Simulation summary

DFT-LDA gives the (001) surface of SrIrIn2 (Cmcm) (8.0 Å film) a work function of 3.74 eV.
MGGAC predicts that the RhRuSrSi$_2$ (100) surface (I-4m2) (slab thickness = 8.3 Å) has a work function of 3.92 eV.
DFT-LDA gives the Ti$_3$PN (110) surface (Cmcm) (slab thickness = 9.1 Å) a work function of 3.70 eV.
HSE12s predicts that the (11-20) surface of IrRh2Ni2Al5 (R3m) (4.2 Å film) has a work function of 4.89 eV.
DFT-LDA gives S$_{Sn}^{0}$ in a sheet of Sn$_2$NbS$_6$ (simulation box of 27 atoms) (remark: doubtful) a work function of 5.79 eV.
rev-vdW-DF2 gives vanadium substituting for molybdenum (site 2 of 2) in a sheet of Mo$_2$WNb$_2$S$_{10}$ (substitution level 1/4) a work function of 6.16 eV.
BEEF-vdW gives the CuAgLa$_2$ (100) surface (Pmn2$_1$) (slab thickness = 4.7 Å) a work function of 3.13 eV.
GGA-PBEsol gives the Zn$_3$ScMg (001) surface (Cmcm) (slab thickness = 6.5 Å) a work function of 4.21 eV.
r²SCAN gives the Zn$_6$Pt$_3$Sr$_2$ (10-10) surface (P-62m) (slab thickness = 20.0 Å) a work function of 3.28 eV.
r2SCAN+D3(BJ) predicts that a sheet of PoSbBr (P3m1) (4 layers) (remark: doubtful) has a work function of 6.57 eV.
r²SCAN gives a (11-20) film of TiNaS$_2$ (ca. 10 Å thick) a work function of 3.57 eV.
r²SCAN predicts that a (010) film of PbO$_2$ (thickness ≈ 15 Å, S substituted for the outermost O) has a work function of 6.30 eV.
HSE gives the (110) surface of TaPd2Cu (P4/mmm) (8.0 Å film) a work function of 4.41 eV.
r²SCAN gives the PdCoLaSb$_2$ (110) surface (P4/nmm) (slab thickness = 4.5 Å) a work function of 3.82 eV.
rev-vdW-DF2 gives the (11-20) surface of Ta7Mo (R-3m) (11.5 Å film) a work function of 5.05 eV.
r2SCAN+rVV10 gives the SnScBa (100) surface (P4/nmm) (slab thickness = 9.9 Å) a work function of 3.00 eV.
r²SCAN predicts that the Al$_5$Sc$_4$Mg (101) surface (P4/mmm) (slab thickness = 12.5 Å) has a work function of 3.66 eV.
r²SCAN predicts that the NiPdCo$_3$ (001) surface (Cmcm) (slab thickness = 4.0 Å) has a work function of 4.77 eV.
SG4 gives Ag substituting for Sn in a sheet of SnSe (1 in 18) a work function of 4.25 eV.
HSE predicts that the GaCu$_2$AgSc$_4$ (10-10) surface (R-3m) (slab thickness = 4.0 Å) has a work function of 3.22 eV.
r²SCAN predicts that the In$_8$Ag$_3$Au (111) surface (Pm-3m) (slab thickness = 7.6 Å) has a work function of 4.01 eV.
GGA-PBEsol predicts that the Sn$_2$InAu$_8$ (001) surface (C2/m) (slab thickness = 6.4 Å) has a work function of 4.54 eV.
r2SCAN+SOC predicts that the (010) surface of YSc2PtGa3Ge2 (Amm2) (5.9 Å film) (remark: doubtful) has a work function of 3.62 eV.
MS-PBEl predicts that the RuHf$_2$Ge$_2$ (100) surface (P4/mbm) (slab thickness = 6.4 Å) has a work function of 4.11 eV.
DFT-LDA gives the AlCaSi (100) surface (I4$_1$md) (slab thickness = 6.3 Å) a work function of 3.94 eV.
r²SCAN predicts that a (110) film of CoMo$_4$Ta$_5$ (thickness ≈ 9 Å, Ni substituted for the outermost Co) has a work function of 4.72 eV.
GGA-PBEsol predicts that the Ni$_2$Mn (101) surface (I4$_1$/amd) (slab thickness = 10.4 Å) has a work function of 4.38 eV.
HSE gives the Al$_3$CoRhRu (11-20) surface (P3m1) (slab thickness = 4.1 Å) a work function of 4.77 eV.
r²SCAN gives the (110) surface of TiFe3Al2 (P4/mmm) (12.2 Å film) (remark: doubtful) a work function of 4.63 eV.
r²SCAN gives a (100) film of Nb$_2$Se (thickness ≈ 14 Å, V substituted for the outermost Nb) a work function of 3.98 eV.
HSEsol predicts that a sheet of MoZrTi$_2$Se$_8$ (C2/m) (2 layers thick) (remark: doubtful: this k-mesh is coarse for a metal) has a work function of 5.73 eV.
DFT-LDA gives the (110) surface of NiAu2Sn4 (C2/m) (7.7 Å film) a work function of 4.53 eV.